First-principles data

Calculations on Ti at the Σ11 [1-10] symmetric tilt grain boundary with (113) boundary plane in fcc Rh (replacing Rh, 2.78 solute atoms per nm²) with r2SCAN + Landauer transport (remark: this method missed its lab check on pure metals' clean boundaries; may not be converged) yield a solute contribution to the specific grain boundary resistance of 0.115 fΩ m², a specific resistance of 0.309 fΩ m², a mean electron reflection probability of 42.2 % and an area-normalised Landauer conductance, G/A of 1.365 ×10¹⁵ S/m². Calculations on a Cl atom (in Cl3Hf; bonded to Hf, and to Al of the surface) of reacted HfCl4 (split into Cl3Hf (on Al and O) and Cl (on Al)) on clean amorphous Al2O3 (at a coverage of 0.90/nm²) with PBEsol ΔSCF on r2SCAN+rVV10 geometries (remark: its lab check passed, but had no case like this; one small patch, and a learned potential made the glass; other products may be lower) yield a Cl 2p3/2 core-electron binding energy (CEBE) from the adsorbate-free substrate's vacuum level on a scale anchored to one measured line of 206.09 eV. With r2SCAN, we obtain for a substitutional Ge impurity at the Si site complexed with a substitutional C impurity at the Si site in α-quartz SiO2 (P3221, No. 154) (charge +1, C1 symmetry, local vibrational mode: the 2nd highest of 2) (remark: its lab check passed, but had no case like this) a vibrational frequency in the harmonic approximation of 1481 cm^-1 and a harmonic vibrational wavenumber after ¹²C → ¹³C isotopic substitution of the defect's C of 1443 cm^-1. With HSE06-D3(BJ)//r2SCAN+rVV10, we obtain for the ligand transfer O* + NbF5 → O-NbF4* + F*, which hands F to a top Cu atom (originally bonded to 1 O) on bare (111) facet of Cu2O (surface unit cell of 1.24 nm²) (remark: not checked against measurements) an E(product) − E(separated reactants) of -0.79 eV. Calculations on the reaction cyclo[CCH2CH2CHCHCH2CH2CH]* + O* → cyclo[CCH2CH2CHCCH2CH2CH]* + OH* on Ir(111) with rev-vdW-DF2 (remark: not checked against measurements) yield a ΔEr (each adsorbed species calculated separately) of -0.21 eV. With transition-state theory on r2SCAN+rVV10, we obtain for the reaction Si-N + H2 → Si-H + H-N of one molecule with one Si-N bond in Si-rich a-SiN:H with 13 at.% H (Si52N56H16 model) (single typical site: bond length 1.71 Å, Si under attack with 4 N neighbors, departing N with 3 Si neighbors and angles to the bond of 105° and 117°) (remark: not checked against measurements; the glass is a bond-switching model; other bonds change too; the attacked bond doesn't fully break; no tunnelling or back reaction) a log10 of the pre-exponential factor in s⁻¹ at 900 °C, including the zero-point contribution of 10.9. With PBEsol on HSE06 geometries, we obtain for interstitial H in cubic Y2O3 (Ia-3) (charge 0, spin 1/2, about C3 symmetry, nucleus: Y with 6 O at 2.25 to 2.33 Å, 4.43 Å from the atom with the most spin, mean of 3 alike) (remark: this charge is never the stable one) a Voronoi atomic spin population ρ of 0.002 electrons. Calculations on a w-AlN(0001) capacitor (Cu(001) electrodes, shorted, V = 0) (monodomain ferroelectric 8 cation layers thick, fcc Cu strained to be commensurate with it, sharp interfaces, layers indexed from the interface where P points into the film) with r2SCAN+rVV10 (remark: not checked against measurements; the electrode is strained by up to 6.4%) yield a local cation–anion polar displacement normal to the interface at cation plane 7 of 0.57 angstrom and a local cation–anion polar displacement normal to the interface at cation plane 8 of 0.62 angstrom. Calculations on an interstitial Al atom in diamond (C) (defect charge -1, concentration 1e20 cm⁻³, carrier-phonon scattering not included) with HSE06 (partly with r2SCAN force constants) + T-matrix and Boltzmann transport (remark: the same calculation in r2SCAN missed its lab check on dopants that give free carriers; from a small supercell, whose images affect the defect strongly) yield a κph at T = 200 K of 1160 W/m·K, a κph at T = 400 K of 421 W/m·K and a κph at T = 600 K of 338 W/m·K. Calculations on trifluoroacetylacetone (enol) adsorbed on a free monolayer of MoS2 (molecular adsorbate, areal density 0.72 nm⁻²) with rev-vdW-DF2//r2SCAN+rVV10 (remark: not checked against measurements) yield an E_slab+ads − E_slab − E_ads,free of -0.50 eV. Calculations on Si–Ge bond cleavage in Si(GeH3)3-GeH3 (a cluster model of SiGe) by HF2⁻ in aqueous solution (1 M etchant, 3 more waters treated explicitly, associative channel) with ωB97M-V/SMD//B3LYP-D4 (remark: this method missed its lab check; the change with temperature is unreliable; ωB97M-V's barriers for Ge and SiGe are far above those from measured etch rates) yield a free energy of activation ΔG_act (80 °C, max. rise from reactants or any prior minimum) of 108.2 kJ mol⁻¹ and a log10 of the per-bond transition state theory rate in s⁻¹ at 80 °C in 1 M etchant of -3.1. With harmonic transition-state theory on r2SCAN+rVV10//rev-vdW-DF2, we obtain for the reaction TiI3* → TiI2* + I* on Si/Ti-terminated Ti5Si3(0001) (remark: the same calculation in rev-vdW-DF2 missed its lab check on barriers; run without spin, with rev-vdW-DF2's change with spin added; the program warned about an electronic state; the saddle is mainly another motion than the bond's breaking) a log10 of the backward rate constant in site⁻¹ s⁻¹ at 300 °C and unit coverages of 7.0.